{"compound": "TiRuCoGe", "space_group": "#216", "method": "HISS", "computed band gap [eV]": 0.00}